Calculated properties

Cu (fcc) sigma-9 (114)[1-10] symmetric tilt boundary containing Ti, Cu-site substitution at the site of greatest compression, GB area per solute 1.08 nm² by r2SCAN meta-GGA (remark: this method missed its lab check) -> segregation energy ΔE_seg from a bulk Cu substitutional site (negative if bound) 0.13 eV